Simulation summary

Task: estimate the r²SCAN result for a Zn atom (bonded to 5 O; 2.93 Å from the defect) at an O vacancy (charge 0; the missing O was bonded to 1 In and 2 Ga; nearest metals Ga at 1.6 Å, Ga at 1.8 Å, In at 2.3 Å, Zn at 2.9 Å and Zn at 3.0 Å) in amorphous form of InGaZnO4 (remark: not checked against measurements; a learned potential made the glass; with the core hole its sign may differ).
Answer: ΔEB(Zn 1s, initial state) with respect to the pristine-film Zn average -0.12 eV and change in the atom's initial-state Zn 1s binding energy on introducing the defect 0.04 eV